DFT results

PbHgF6 (R-3); r2SCAN meta-GGA; theoretical density 6.78 g/cm3; E_hull (compound itself excluded from the hull) -23 meV/atom; E_coh per atom 2.97 eV atom⁻¹
iron germanium sulfide (I-42m, #121); r2SCAN meta-GGA; theoretical density 3.56 g/cm3; E_coh per atom 4.05 eV atom⁻¹
TlMnSb (P4/nmm, #129); r2SCAN meta-GGA; theoretical density 7.48 g/cm3; E_hull (compound itself excluded from the hull) 10 meV/atom; E_coh per atom 2.77 eV atom⁻¹; density of states at the Fermi level 0.08 per eV per atom
FeLiSi2O6 (P2_1, #4); r2SCAN+U; theoretical density 1.82 g/cm3; E_hull (compound itself excluded from the hull) 127 meV/atom